Calculations on tetragonal CuSi2Ti2 (P4/mbm) with r²SCAN yield a cell volume per atom of 14.2 Å^3/atom.
Calculations on cubic BaGePd (P213) with r²SCAN yield a cell volume per atom of 26.3 Å^3/atom.
With r2SCAN+rVV10, we obtain for trigonal In2MoO6 (P321) a cell volume per atom of 12.1 Å^3/atom.
Calculations on CuGa5O8 (F-43m) with r²SCAN yield a cell volume per atom of 10.3 Å^3/atom.
Calculations on AlVO4 (P-1) with HSE06 yield a cell volume per atom of 11.8 Å^3/atom.
Calculations on SrZn2N2 (P-3m1) with r²SCAN yield a cell volume per atom of 13.4 Å^3/atom.
Calculations on orthorhombic AuCs3Sn4 (Pmmn) with r²SCAN yield a cell volume per atom of 43.9 Å^3/atom.
Calculations on monoclinic ScSe4Te (C2/m) with rev-vdW-DF2 yield a cell volume per atom of 25.8 Å^3/atom.